Calculated properties

gas-phase reaction ZrCl3(NHiPr) → ZrHCl3 + HN=CMe2 by CCSD(T)//PBE0-D3(BJ) (remark: not checked against measurements) → ΔrH(298 K) 217.2 kJ/mol
gas-phase reaction ZrCp2Cl2 + HF → ZrCpFCl2 + CpH by PBE0-D3(BJ) (remark: not checked against measurements) → ΔrH(298 K) -12.6 kJ/mol, ΔS_rxn at 298 K and 1 bar 54 J/(mol K)